Formula	Space group	System	Functional	Result
Cd4Mg3S2Te6Zn	Cm	-	r2SCAN	electron band mass 0.16 m_0
AgCo2S4	Fd-3m	-	MS1	computed bandgap 0.00 eV
B2Mn5	C2/c	-	vdW-DF	average DOS within approximately ±0.4 eV of the Fermi level 1.054 states/eV per atom; spin polarization around the Fermi energy 8.91 %; maximum atom-resolved spin moment 1.244 μB
Cd5S3Se3Zn	P3m1	(10-10) biaxial strain, ε = -1.5%	TPSS	hole effective mass mh* harmonically averaged over directions 0.299 m_0
CoHf4Ni3	Pmmm	-	PBEsol	enthalpy of formation -0.43 eV/atom
BaMnO2	P3121	-	HSE06	cell volume per atom 17.7 Å³ per atom
Mg4S7Sn3	Imm2	under 1 GPa pressure	PBEsol	cell volume per atom 20.1 Å³ per atom
PtAl4Sn	P4/mmm	-	r2SCAN+SOC	average DOS within approximately ±0.2 eV of the Fermi level 0.218 states/eV per atom